Calculated properties

formula; space group; system; theory; remark; isotropic ¹⁰¹Ru hyperfine coupling a [MHz]; axial ¹⁰¹Ru hyperfine coupling b (A∥ = a + 2b) [MHz]
rutile TiO₂; -; ruthenium substitutional on titanium, charge 0, spin 1, about D2h symmetry, nucleus: Ru with 6 O at 1.94 to 2.00 Å, part of the defect and with the most spin; r2SCAN on HSE06 geometries; "transition-metal guests' couplings missed their lab check; the orbital term is left out, and may be large"; 76.6; -15.8
α-Al₂O₃; -; ruthenium interstitial defect, charge 0, spin 1, about S6 symmetry, nucleus: Ru with 2 Al at 2.20 Å and 6 O at 2.22 Å, part of the defect and with the most spin; r2SCAN on HSE06 geometries; "transition-metal guests' couplings missed their lab check; the ground state is unsure; the orbital term is left out, and may be large"; 139; 5.03
4H-SiC; P6₃mc, no. 186; ruthenium interstitial defect, 4H polytype, charge +1, spin 1/2, about Cs symmetry, nucleus: Ru with 6 Si at 2.14 to 2.63 Å and 6 C at 2.19 to 2.35 Å, part of the defect and with the most spin; PBEsol on HSE06 geometries; "transition-metal guests' couplings missed their lab check; the orbital term is left out, and may be large"; 21.0; -19.8